Calculated properties

When CuAgI2 (P-4m2) is calculated with PBEsol (remark: doubtful: the cell and its end members may not have kept one structure), the mixing enthalpy with respect to F-43m CuI and F-43m AgI is 8.944 meV per atom.
We ran r²SCAN+D3(BJ) on Cl incorporated on the S sublattice (site 4 of 4) in WSSe (Pm) (12.5% Cl) and found that its lattice constant a is 5.596 Å, its b-axis lattice constant is 3.245 Å, its length of lattice vector c is 12.79 Å, its average distance from the impurity site to the 3 nearest atoms is 2.533 Å and its change in average atomic volume is 0.461 %.
We ran PBEsol on a (110)-oriented surface of VMn (Pm-3m) (8.0 Å film) (remark: doubtful) and found that its vacuum work function is 4.88 eV.
When ordered W0.75Mo0.25Ge0.5Si1.5 (Imm2) is calculated with PET-OMat-S (machine-learned potential), the Hill shear modulus is 147.9 GPa, the Young's modulus (Voigt–Reuss–Hill average) is 356.1 GPa and the ν_VRH is 0.203.
When a sheet of Ta3CrTe3Se5 is calculated with LDA, the theoretical E_g is 0.00 eV.
When a sheet of ZrSnS2Se2 (P2/m) (2 layers) is calculated with LDA (remark: doubtful), the near-Fermi-level density of states (DOS, window half-width ≈ 0.2 eV) is 0.188 states/eV per atom.
When V substituting for W in ZnWO4 (F-43m) (25% V) is calculated with r2SCAN, the net spin magnetization integrated over the cell is 1 Bohr magnetons and the maximum atom-resolved spin moment is 0.227 Bohr magnetons.
When ordered Sn0.5Ge0.5S0.5Se0.5 (Pmc21) is calculated with GLLB-SC, the hole conductivity effective mass (directional harmonic mean) is 0.270 m0.